Simulation summary

DFT (r2SCAN) predicts that Ru2B3 (P63/mmc) has a bulk modulus of 317 GPa.

r²SCAN+rVV10 gives La23CmCu23AuBi32 (P1) a volume of 25 Å³ per atom.